{"compound": "HgZn2Te3", "space_group": "I-4m2, #119", "system": "(100) surface plane, thickness t = 8.8 Å", "method": "PBEsol", "surface energy σ [J/m²]": 0.3}
{"compound": "BaMg6Al2", "space_group": "P4/mmm, #123", "system": "Sn-for-Mg substitution (Sn_Mg) (12-fold site), site fraction 1/48", "method": "PBEsol", "electronic DOS in a window of about ±0.4 eV centered on the Fermi energy [states/eV per atom]": 0.442}
{"compound": "V4MoIr5", "space_group": "P4/mmm, #123", "method": "r2SCAN", "electronic DOS in a window of about ±0.2 eV centered on the Fermi energy [states/eV per atom]": 0.927}
{"compound": "LaRh2Si2", "space_group": "I4/mmm, #139", "system": "(100) surface plane, thickness t = 6.1 Å", "method": "N12", "work function Φ [eV]": 3.6}